Formula; Symmetry; Functional; Formation energy referenced to the Pmn21 phases of Na₃AsS₄ and Na₃PS₄ [meV atom⁻¹]
Na₆AsPS₈; Pm; AM05; 0.318